Calculated properties

sodium palladium selenide (NaPd2Se3) (space group P-3m1) | r²SCAN+rVV10 | magnetization M: 0.00 μB/atom
mercury tin selenide (HgSnSe) (space group Cmme) | HSE06+D3 | magnetization M: 0.00 μB/atom